Calculated properties

r2SCAN meta-GGA gives C on Hf's site near the interface of monoclinic HfO2(001) on amorphous SiO2 (0.4 Å into the monoclinic HfO2 from interface 2, at a site bonded to 7 O) (remark: one site in one model; one charge is only metastable; includes a wider rearrangement of the stack; the same calculation in HSE06 missed its lab check) a 0/-1 transition energy with respect to the valence-band top of monoclinic HfO₂ of 4.62 eV.